Hf-Ga compound Hf2Ga in I4/mcm, No. 140, (101) facet, terminated by Hf over Ga / r²SCAN / outward relaxation of surface Hf atoms relative to the slab center -0.20 angstrom
HoAu4 in I4/m, (110) surface, ending in Au over Au and Ho / r²SCAN / outward relaxation of surface Au atoms relative to the slab center -0.12 angstrom